{"compound": "gallium zinc oxide (amorphous, 1 Ga per 5 Zn)", "system": "Zn atom (bonded to 4 O at 1.90 to 2.09 Å) (the higher in coupling of 2 such), defect-free, quenched sample 5", "method": "HSE06 on r2SCAN geometries", "remark": "such values missed their lab check; a learned potential made the glass", "⁶⁷Zn quadrupolar coupling constant C_Q [MHz]": -19.0}
{"compound": "In-Ga-Zn oxide (amorphous, 2:1:3 metal atomic ratio)", "system": "Zn atom (bonded to 4 O; 3.18 Å from the defect) at interstitial H (charge -1; as a hydroxyl; nearest metals Zn at 2.5 Å, Zn at 2.5 Å, In at 2.7 Å, Ga at 2.7 Å and Zn at 3.2 Å)", "method": "LAK on r2SCAN geometries", "remark": "such values missed their lab check; a learned potential made the glass; it may ionize in a larger cell; metals trap two of the electrons, and in HSE06 such forms are almost never as stable as charge +1", "⁶⁷Zn quadrupolar coupling constant C_Q [MHz]": 23.7}
{"compound": "gallium zinc oxide (amorphous, 1 Ga per 2 Zn)", "system": "Zn atom (bonded to 5 O; 3.58 Å from the defect) at an O vacancy (charge +2; the missing O was bonded to 1 Ga and 2 Zn; nearest metals Zn at 1.8 Å, Ga at 1.9 Å, Zn at 2.2 Å, Ga at 3.1 Å and Zn at 3.4 Å)", "method": "DFT-r2SCAN", "remark": "such values missed their lab check; a learned potential made the glass; includes a lasting rearrangement of the glass", "⁶⁷Zn quadrupolar coupling constant C_Q [MHz]": 11.3, "asymmetry parameter of the nuclear quadrupole interaction": 0.33}
{"compound": "indium zinc oxide (amorphous, 1 In per 2 Zn)", "system": "Zn atom (neighbours O at 1.93, 1.95 and 1.98 Å; H at 1.87 Å; nearest metal Zn at 2.91 Å; 1.87 Å from the defect) at interstitial H (charge -1; as H on metal; nearest metals Zn at 1.9 Å, In at 1.9 Å, Zn at 1.9 Å, Zn at 3.2 Å and Zn at 3.2 Å)", "method": "DFT-r2SCAN", "remark": "such values missed their lab check; a learned potential made the glass; usually not the lowest form at this charge; includes a lasting rearrangement of the glass", "⁶⁷Zn quadrupolar coupling constant C_Q [MHz]": 25.2, "asymmetry parameter of the nuclear quadrupole interaction": 0.36}
{"compound": "indium zinc oxide (amorphous, 1 In per 5 Zn)", "system": "Zn atom (bonded to 4 O; 2.68 Å from the defect) at interstitial H (charge +1; as a hydroxyl; nearest metals Zn at 2.2 Å, Zn at 2.4 Å, Zn at 2.6 Å, Zn at 2.7 Å and In at 2.8 Å)", "method": "DFT-r2SCAN", "remark": "such values missed their lab check; a learned potential made the glass; the sign means little, as η is near 1", "⁶⁷Zn quadrupolar coupling constant C_Q [MHz]": 12.9, "asymmetry parameter of the nuclear quadrupole interaction": 0.97}
{"compound": "In-Ga-Zn oxide (amorphous, 1:3:6 metal atomic ratio)", "system": "Zn atom (bonded to 4 O; 3.31 Å from the defect) at interstitial H (charge -1; as H on metal; nearest metals Zn at 1.6 Å, Zn at 1.8 Å, Ga at 2.5 Å, Zn at 3.1 Å and Zn at 3.3 Å)", "method": "LAK on r2SCAN geometries", "remark": "such values missed their lab check; a learned potential made the glass; usually not the lowest form at this charge", "⁶⁷Zn quadrupolar coupling constant C_Q [MHz]": 18.8}
{"compound": "amorphous InGaZnO4", "system": "Zn atom (neighbours O at 1.92, 1.95 and 2.16 Å; H at 1.58 Å; nearest metal Ga at 2.84 Å; 1.58 Å from the defect) at an O vacancy holding one H (charge -1; as H on metal; the missing O was bonded to 2 Ga and 1 Zn; nearest metals Ga at 1.5 Å, Ga at 1.5 Å, Zn at 2.0 Å, Zn at 3.8 Å and In at 3.8 Å)", "method": "LAK on r2SCAN geometries", "remark": "such values missed their lab check; a learned potential made the glass; metals trap two of the electrons, and in HSE06 such forms are almost never as stable as charge +1", "⁶⁷Zn quadrupolar coupling constant C_Q [MHz]": 35.4, "asymmetry parameter of the nuclear quadrupole interaction": 0.41}